Calculated properties

At the PBEsol level, orthorhombic Cs2PbCdBr3Cl3 (Pmmm) (remark: doubtful: the cell and its end members may not have kept one structure) shows an energy of mixing from Cs2PbCdBr6 and Cs2PbCdCl6 in the P4/mmm structure of -2.889 meV/atom.